Simulation summary

r2SCAN+rVV10 predicts that a neutral Si atom on P's site in clean InP (110) facet (slab model with a 1.47 nm² lateral cell) has an average Si–host bond length in the topmost atomic layer of 2.57 Å, an average silicon–host bond length (silicon in the second atomic layer) of 2.56 Å, a mean Si–host bond length with Si two atomic layers below the topmost layer of 2.57 Å, a mean Si-host bond length, fourth atomic layer of 2.54 Å and a mean distance from silicon in the sixth atomic layer to its bonded host neighbours of 2.54 Å.